First-principles data

formula; space group; theory; result; experiment
barium titanium tin oxide (Ba2TiSnO6); #225; r²SCAN+rVV10; "mass density 6.72 g/cm^3; energy above the convex hull of competing phases -3 meV atom⁻¹; atomisation energy per atom 6.02 eV atom⁻¹"; -
thallium aluminum fluoride (TlAlF4); #140; r2SCAN meta-GGA; "mass density 6.19 g/cm^3; energy above the convex hull of competing phases -20 meV atom⁻¹; atomisation energy per atom 4.79 eV atom⁻¹"; TlAlF4 (tetragonal, P4/mmm): density = 6.09 g/cm³
lithium technetium boride (LiTcB4); #71; r2SCAN meta-GGA; "mass density 5.06 g/cm^3; energy above the convex hull of competing phases 89 meV atom⁻¹; atomisation energy per atom 5.70 eV atom⁻¹; total DOS at the Fermi energy 0.14 per eV per atom"; -
tantalum hydride (TaH2); #186; r2SCAN meta-GGA; "mass density 13.19 g/cm^3; energy above the convex hull of competing phases 11 meV atom⁻¹; atomisation energy per atom 4.33 eV atom⁻¹; total DOS at the Fermi energy 0.21 per eV per atom"; -